Q: What does ωB97M-V/SMD//B3LYP-D4 with no outer waters give for aqueous [PtCl(OH)(H2O)2] (square planar, singlet)?
A: The highest occupied molecular orbital (HOMO) energy is -8.951 eV, the LUMO level (possibly a diffuse orbital) is 0.668 eV, the continuum solvation energy is -124.9 kJ mol⁻¹ and the dipole magnitude is 9.77 D.

Q: What does ωB97M-V/SMD//B3LYP-D4 with no outer waters give for [NbO(C2O4)(OH)2(H2O)]- (solvent: water) (distorted octahedral, singlet, ligand bound by 2 carboxyl O; ligand, in any protonation state: oxalate)?
A: The highest occupied molecular orbital (HOMO) energy is -10.047 eV, the LUMO level (possibly a diffuse orbital) is 0.763 eV, the continuum solvation energy is -322.2 kJ mol⁻¹ and the dipole moment about the center of mass is 13.06 D.